Simulation summary

[r²SCAN] NaCa2ReO6 in P21/c: mean Bader basin volume (Na) = 7.5 Å³, mean Bader basin volume (Ca) = 11.8 Å³, mean Bader basin volume (Re) = 8.4 Å³, mean Bader basin volume (O) = 14.1 Å³
[r²SCAN] Ca₄Ce₃PuN₈ in R3̄m, no. 166: sizes of spin moments (with spin-orbit coupling, Pu) = 3.41 μB, net spin moment (with spin-orbit coupling) = 3.84 μB per formula unit
[r²SCAN+U+rVV10] NiPdCl₆ in P3̄1c, no. 163: distance to the next valence band of its spin = 0.00 eV
[r²SCAN] Pt₃In₂As in Cmcm, no. 63: unscreened plasma energy of free electrons = 4.94 eV, least unscreened plasma energy over polarisations = 4.62 eV, lowest plasmon = 12.34 eV, plasmonic quality −ε1/ε2 at 633 nm = 0.46, sunlight absorbed by an opaque piece = 36 %, daylight through a 10 nm film = 33 %
[r²SCAN] Gd₂GeMoO₈ in I4̄, no. 82: mean Bader basin volume (Gd) = 13.7 Å³, mean Bader basin volume (Ge) = 7.3 Å³, mean Bader basin volume (Mo) = 9.4 Å³, mean Bader basin volume (O) = 13.0 Å³
[r²SCAN+rVV10] InGeSe3 in P-31m: elastic constant (C11) = 104 GPa, elastic constant (C12) = 33.0 GPa, elastic constant (C13) = 10.0 GPa, elastic constant (C33) = 32.0 GPa, elastic constant (C44) = 7.6 GPa, elastic constant (C15) = 2.3 GPa
[HSE] K2Sn(NH2)6 in R-3: calculated least direct gap = 3.84 eV, calculated band gap with spin-orbit coupling = 3.84 eV, calculated least direct gap with spin-orbit coupling = 3.84 eV
[r²SCAN] ScRhPtIn in I4̄m2, no. 119: shear modulus = 73.6 GPa, Young's modulus = 192 GPa, Poisson ratio = 0.30, density = 11.3 g/cm³, hydrostatic bulk modulus = 164 GPa, universal anisotropy index = 0.45